Re3B4 (Cmcm) by DFT-r2SCAN -> density 14.41 g/cm3, ΔE vs. competing phases 33 meV/atom, E_coh 7.14 eV atom⁻¹, density of states at the Fermi level 0.21 per eV per atom
Fe8SiO3(PO4)(P2O7)3 (P1) by r²SCAN+U -> heat of formation -2.25 eV atom⁻¹
MgTaRuIr (F-43m) by DFT-r2SCAN -> heat of formation -0.63 eV atom⁻¹
Ag2ZnBe3Al2Te8 (P1) by r²SCAN+rVV10 -> cell volume per atom 26.9 Å³ per atom
NbReO6 (P21) by r²SCAN+rVV10 -> cell volume per atom 12.3 Å³ per atom
NiSiF6 (R-3) by r²SCAN+U -> heat of formation -3.01 eV atom⁻¹
ZnSeO3 (Pnma), point defect As_Se by the study of a defect (r²SCAN+rVV10, against HSE06's band edges, with one trapped carrier's self-interaction removed) -> formation energy of the dopant with the Fermi level at midgap 0.59 eV
AgZn6AlTe2S6 (Cm) by r²SCAN's bands and phonons, by Fröhlich's formula -> Fröhlich coupling constant α of the more strongly coupled carrier (r2SCAN phonons) 1.0
Y6WO12 (R-3) by DFT-HSE06 -> theoretical direct band gap 4.60 eV, theoretical E_g (with SOC) 4.44 eV
ZnSc2O4 (Fd-3m), point defect N_O by r²SCAN, against HSE06's band edges -> donor transition level below the conduction band minimum 3.39 eV, acceptor level above the VBM 2.07 eV, depth ΔE of the deepest defect level from the closer of E_c and E_v 2.07 eV
SiN (Cmc21) by DFT-HSE06 -> theoretical bandgap energy 2.55 eV
PbMgTeO6 (P42nm) by DFT-r2SCAN -> B_0 155 GPa
KSc5Ir4Au2 (P4/mmm) by DFT-PBEsol -> density 10.91 g/cm3, ΔE vs. competing phases 59 meV/atom, density of states at the Fermi level 0.28 per eV per atom
ordered Zr0.5Ti0.5Se2 (P2/m) by rev-vdW-DF2 -> total magnetic moment per atom 0.00 μB per atom
Li2MgB4C4(100) surface (C2/c) by r²SCAN+rVV10 -> electron affinity (semilocal DFT) 0.67 eV, ionization energy (IE) calculated with a semilocal XC functional 1.96 eV
rhombohedral NaNbO3 (R3c) by DFT-r2SCAN -> density 4.55 g/cm3, ΔE vs. competing phases -51 meV/atom, E_coh 5.95 eV atom⁻¹; vs expt.: NaNbO3 (orthorhombic, Pbcm): density = 4.55 g/cm³
Co8IrPt23(111) surface (P4/mmm), slab: large by DFT-r2SCAN -> *H2O adsorption energy ΔE from r2SCAN -0.61 eV, *NH3 adsorption energy ΔE from r2SCAN -1.38 eV, r2SCAN adsorption energy difference (H2O minus NH3) 0.77 eV
TaNi6Be (Fm-3m) by DFT-r2SCAN -> density 10.19 g/cm3, ΔE vs. competing phases 90 meV/atom, E_coh 5.16 eV atom⁻¹, density of states at the Fermi level 0.47 per eV per atom
Ag2BeGeO4 (I-4) by DFT-HSE06 -> cell volume per atom 11.9 Å³ per atom
Ti3AlC2 MAX phase by DFT-r2SCAN -> cell volume per atom 12.7 Å³ per atom
SnSi2N4 (R-3) by DFT-HSE06 -> total magnetic moment per atom 0.00 μB per atom
BiFeBr4 (P4/nnc) by DFT-r2SCAN -> modulus of rigidity (G) 4 GPa, tensile modulus 10 GPa
Mg14MnIn (P-6m2) by DFT-r2SCAN -> B_0 42 GPa
Lu2(CN2)3 (C2/m) by DFT-r2SCAN -> heat of formation -0.91 eV atom⁻¹
RbW2O6 (Pmma) by DFT-r2SCAN -> total magnetic moment per atom 0.00 μB per atom
LuScSb2(01-12) surface (P-3m1) by r²SCAN+rVV10 -> surface energy 1.19 J m⁻²
ordered Sr0.5Ca0.5Ni2(100) surface (F-43m) by DFT-r2SCAN -> surface energy 1.04 J m⁻²
NaCu5S3 (Cmcm) by r²SCANh -> cell volume per atom 16.9 Å³ per atom
Ta13S2 (I4/mmm) by DFT-r2SCAN -> cell volume per atom 17.9 Å³ per atom
La3MgAl8 (P-4m2) by DFT-r2SCAN -> density 4.19 g/cm3, ΔE vs. competing phases 54 meV/atom, E_coh 3.92 eV atom⁻¹, density of states at the Fermi level 0.69 per eV per atom
Be2Si2C3 (I-4m2) by DFT-r2SCAN -> heat of formation -0.27 eV atom⁻¹
ordered Hf0.5Zr0.5CuGe0.5Si0.5 (I4mm) by DFT-r2SCAN -> heat of formation -0.64 eV atom⁻¹